Q: What does scalar-relativistic r2SCAN give for a neutral Be atom interacting with a neutral Ti atom in vacuum (lowest-energy state found, separate α and β spatial orbitals) (remark: spin-contaminated, so the true ground state's may differ)?
A: The net number of unpaired spins (1.8 Å apart) is 4 and the net number of unpaired spins (2 Å apart) is 4.

Task: estimate the LAK on r2SCAN geometries result for an O atom (bonded to 3 In and 1 Zn; 3.56 Å from the defect) at an O vacancy holding two H (charge 0; as two H on metals; the missing O was bonded to 3 In and 1 Zn; nearest metals In at 1.8 Å, Zn at 2.0 Å, In at 2.2 Å, In at 2.6 Å and Ga at 3.5 Å) in non-crystalline InGaZnO4 (remark: such values missed their lab check; a learned potential made the glass; includes a lasting rearrangement of the glass).
Answer: quadrupole coupling C_Q of ¹⁷O -1.71 MHz

Task: estimate the transition-state theory on r2SCAN+rVV10 result for the reaction AsH3(g) → AsH2* + H* (dissociative adsorption; AsH2 goes to the Ga atom and H to the P atom) at two bonded surface atoms (bare Ga and bare P) on clean GaP(110) (1.25 nm² cell) (remark: this method missed its lab check on barriers).
Answer: log10 of the rate of crossing the barrier in s⁻¹ (from the gas at 1 Torr, per free site, 400 °C) -0.1, log10 of the rate of crossing the barrier in s⁻¹ (from the gas at 1 Torr, per free site, 550 °C) 0.5, log10 of the rate of crossing the barrier in s⁻¹ (from the gas at 1 Torr, per free site, 700 °C) 0.9, log10 of the rate constant of crossing the barrier in s⁻¹ (from the adsorbed state, 400 °C) 5.3, log10 of the rate constant of crossing the barrier in s⁻¹ (from the adsorbed state, 550 °C) 6.7 and log10 of the rate constant of crossing the barrier in s⁻¹ (from the adsorbed state, 700 °C) 7.6

Q: What does PBEsol give for InP [F-43m] (in tension along [210], other stresses relaxed)?
A: The true tensile stress (at 1% tensile strain) is 0.73 GPa, the true tensile stress (at 2.5% tensile strain) is 1.85 GPa, the true tensile stress (at 5% tensile strain) is 3.68 GPa, the true tensile stress (at 7.5% tensile strain) is 5.44 GPa, the true tensile stress (at 10% tensile strain) is 7.07 GPa and the true tensile stress (at 12.5% tensile strain) is 8.52 GPa.